{"compound": "Ta2NbMoSe8", "space_group": "P-6m2", "system": "point defect Sb_Nb, substituted fraction x = 1/4", "method": "BEEF-vdW", "remark": "doubtful: the cells may differ in a second way, such as a distortion that only some of them made, so their differences needn't come from the stated change", "density of states within about 0.4 eV of the Fermi energy [states/eV per atom]": 0.485}
{"compound": "MgYIr4", "space_group": "F-43m", "method": "HSE12s", "density of states within about 0.4 eV of the Fermi energy [states/eV per atom]": 0.616}
{"compound": "Si5C3", "space_group": "P3m1", "system": "point defect Si_C^× (site 2 of 3), cell size N_atoms = 32", "method": "hybrid DFT (HSE06)", "density of states within about 0.4 eV of the Fermi energy [states/eV per atom]": 0.106}
{"compound": "TiCu3S4", "space_group": "P-43m", "system": "point defect v_Ti^×, cell size N_atoms = 32", "method": "DFT (r2SCAN)", "density of states within about 0.4 eV of the Fermi energy [states/eV per atom]": 0.631}